Calculated properties

## monoclinic (P21/c) HfO2 with Ce on 12.5% of the cation sites, with the dopants clustered on neighbouring sites, stress-free, Hf28Ce4O64 cell
DFT (PBEsol) results
average low-frequency dielectric constant at constant strain: 20.3
lowest eigenvalue of the clamped static dielectric tensor: 17.1
intermediate principal clamped static permittivity ε^S: 20.6
largest principal static dielectric constant at fixed strain: 23.1

## amorphous TiO2 with 4.1 OH/nm², HfCl4 adsorbed on a full inhibitor layer of butanethiol (bound by BuSH + OH* → C4H9S* + H2O; 2.7 per nm²), in-plane cell area 1.46 nm²
transition-state theory on ωB97M-V//r2SCAN+rVV10 results
remark: not checked against measurements; one patch of a glass that a learned potential made; with estimated vibrations
E_a(molecular desorption, 250 °C) in the Arrhenius rate law: 2.22 eV
log10 of the molecular desorption rate constant in s⁻¹ at 150 °C: -8.6
log10 of the molecular desorption rate constant in s⁻¹ at 250 °C: -3.6
log10 of the molecular desorption rate constant in s⁻¹ at 350 °C: -0.1

## thermal ALD cycle IrCl3 / purge / SiH(CH3)3 / purge for Ir on Ir(111), doses: 10 Pa for 2 s then 100 Pa for 10 s, with 5 s purges
a mean-field microkinetic model on r2SCAN+rVV10//rev-vdW-DF2 (worse than guessing on published processes) results
remark: this model missed its lab check; no growth of Ir, with solid C favoured; that may be false, as this functional puts deposition too far uphill
net areal density of Ir atoms added per cycle at 200 °C: 0.00 atoms/nm²
net areal density of Ir atoms added per cycle at 300 °C: 0.00 atoms/nm²
net areal density of Ir atoms added per cycle at 400 °C: 0.010 atoms/nm²

## a regular Zn-O bond near the interface of amorphous Al2O3 on amorphous InGa3Zn2O8, 0.5 Å into the amorphous InGa3Zn2O8 from interface 2, total charge 0, reaction: among the atoms of Zn-O + H2O, a step that breaks O-Al, Al-O and O-H and forms In-O, O-Al and O-H
hybrid DFT (HSE06) results
remark: one path at one site in one model; a more direct path may be much lower; not checked against measurements
apparent activation energy relative to the separated neutral site and gas-phase H2O: 0.88 eV

## tetragonal (P42/nmc) HfO2 with Si on 6.25% of the cation sites, clamped to the polar phase's (001) plane at -2% biaxial strain, in its own lowest orientation, one quasi-random Hf30Si2O64 cell
r2SCAN+rVV10 results
remark: the tetragonal cell is distorted, and is tetragonal only on average
mean BEC of Si: 3.90 e
mean BEC of Hf: 5.14 e
mean BEC of O: -2.53 e

## adsorbed SiF4 on the O-terminated TiN(111) surface, where O fully occupies the next N layer and every third O carries one H, non-dissociative adsorption, θ = 1.08 nm⁻²
r2SCAN+rVV10 results
remark: an idealized termination
distortion energy of the surface on adsorption: 0.02 eV
deformation energy of the adsorbate: 0.06 eV
interaction energy of adsorbate and substrate frozen in their adsorbed geometries: -0.65 eV
nonlocal dispersion component of E_ads: -0.23 eV
change in zero-point energy upon adsorption: 0.02 eV
highest-frequency harmonic mode of the adsorbate: 1015 cm-1

## isolated neutral Mn–Os diatomic system, lowest electronic state found, relative to the separated-atom limit
scalar-relativistic LDA results
remark: not checked against measurements
interaction energy at a separation of 0.3 Å: 10416.7 eV
interaction energy at a separation of 0.35 Å: 6910.7 eV
interaction energy at a separation of 0.4 Å: 4680.8 eV
interaction energy at a separation of 0.45 Å: 3262.9 eV
interaction energy at a separation of 0.5 Å: 2339.3 eV
interaction energy at a separation of 0.6 Å: 1264.7 eV

## the gas-phase dissociative ionization e⁻ + MoCpCl(CO)3 → MoCl(CO)3 + Cp⁺ + 2 e⁻
ωB97M-V//ωB97X-D3(BJ) results
remark: not checked against measurements
thermochemical reaction threshold ΔE(0 K): 11.77 eV

## amorphous SiO2 with 4.1 OH/nm², band of the rock of CH3 bonded to C (mixed with the rock of CH3 bonded to N; the 2nd highest in wavenumber of 4 such; 4 modes per cell) at the reacting site after the step O-H* + Hf(NEtMe)4 → O-Hf(NEtMe)3* + HNEtMe, 1.5 nm² per periodic cell
r2SCAN+rVV10 results
remark: such values missed their lab check in r2SCAN+rVV10; one small patch, and a learned potential made the glass; the product may have lower forms
harmonic frequency ω of the band's lowest-frequency mode: 1079 cm-1
harmonic vibrational frequency of the band's highest mode: 1097 cm-1

## the reaction CH2OH* → CHOH* + H* on Al/Rh-terminated RhAl(110)
optB88-vdW//rev-vdW-DF2 results
remark: the same calculation in rev-vdW-DF2 missed its lab check
energy barrier for the surface reaction from the adsorbed initial state: 0.77 eV

## gas-phase oxidative addition Ru(C2H5)Cp(CO) + CH4 → RuH(C2H5)(CH3)Cp(CO)
transition-state theory with Eckart tunneling on ωB97M-V//ωB97X-D3(BJ) results
remark: this method missed its lab check on rates; a lower saddle may exist; may be far slower at low pressure
log10 of the reaction efficiency k/k_coll at 100 °C in the high-pressure limit: -14.5
log10 of the reaction efficiency k/k_coll at 200 °C in the high-pressure limit: -12.3
log10 of the reaction efficiency k/k_coll at 300 °C in the high-pressure limit: -10.9
log10 of the reaction efficiency k/k_coll at 400 °C in the high-pressure limit: -9.8

## cubic boron nitride (space group F-43m), substitutional Cu impurity at the B site, charge state -2, free-carrier scattering neglected, defect concentration 1 × 10²⁰ cm⁻³
HSE06 (partly with r2SCAN force constants) + T-matrix and Boltzmann transport results
remark: the same calculation in r2SCAN missed its lab check on dopants that give free carriers; the defect's scattering is probably a little low; from a small supercell, whose images affect the defect strongly
⟨τ_ph-def⁻¹⟩ at 3 THz (IFC perturbation only): 0.092 ns⁻¹
⟨τ_ph-def⁻¹⟩ at 4 THz (IFC perturbation only): 0.30 ns⁻¹
⟨τ_ph-def⁻¹⟩ at 6 THz (IFC perturbation only): 1.7 ns⁻¹
⟨τ_ph-def⁻¹⟩ at 8 THz (IFC perturbation only): 7.5 ns⁻¹
⟨τ_ph-def⁻¹⟩ at 12 THz (IFC perturbation only): 160 ns⁻¹
⟨τ_ph-def⁻¹⟩ at 16 THz (IFC perturbation only): 150 ns⁻¹